Simulation summary

We ran r²SCAN on Hf in fcc Ir at the Σ = 11 symmetric tilt boundary, GB plane (113), rotation axis [1-10] (substituting for Ir 1.3 Å from the boundary plane, one solute atom per 0.86 nm²) (remark: this method missed its lab check) and found that its ΔE_seg (bulk Ir substitutional reference, negative = exothermic segregation) is -0.08 eV. When phosphorus at the coherent Ir(111)//Ru(0001) interphase boundary (substituting for Ir 1.1 Å from the interface plane, one solute atom per 0.77 nm², matched at 1:1 surface cells, rotated by 0°, Ru strained by 0.5% and 0.5%) is calculated with r²SCAN (remark: not checked against measurements; an idealized interface, with no sites tried inside the Ru), the ΔE_seg (bulk Ir substitutional reference, negative = exothermic segregation) is -0.05 eV.